Simulation summary

| compound | symmetry | method | calculated bandgap energy [eV] |
|---|---|---|---|
| InGaAl2P4 | P3m1 | HSE | 1.94 |
| CsCd4As3 | #123 | HSEsol | 0.75 |
| ordered ZrSn0.5Si0.5O4 | #119 | HSE06@PBE | 5.19 |
| MnFeP2S6 | #5 | optB88-vdW | 0.00 |